DFT results

r²SCAN predicts that Fr2NaAlF6 (space group Fm-3m) has an average volume per atom of 16.8 Å3/atom.
PET-OMat-S (machine-learned potential) gives the Mo-Fe-W compound Mo₈FeW (space group P1̄) (remark: not the ground state) a formation energy from the elements of 0.07 eV/atom.
RS-DDH predicts that MgGa₂S₂Te₂ (space group C2) has a calculated band gap of 2.55 eV.
PBEsol+D3 predicts that CsInO₂ (cesium indium oxide) (space group R3̄m) has a calculated smallest direct gap of 2.141 eV.